{"compound": "La2Pd2In", "space_group": "Cmmm", "method": "r²SCAN", "mean Bader basin volume (La) [Å³]": 23.1, "mean Bader basin volume (Pd) [Å³]": 24.1, "mean Bader basin volume (In) [Å³]": 32.7}
{"compound": "sodium ozonide", "space_group": "Imm2", "method": "r²SCAN", "largest spin moment within a sphere [μB]": 0.30}
{"compound": "Ba5AlIr2O11", "space_group": "Pnma", "method": "r²SCAN", "nearest neighbours (Al–O) [Å]": 1.73, "nearest neighbours (Ir–O) [Å]": 1.92, "nearest neighbours (Ba–O) [Å]": 2.53}
{"compound": "Ni2PtS6", "space_group": "C2/m", "method": "r2SCAN+rVV10", "formation energy [eV per atom]": -0.36}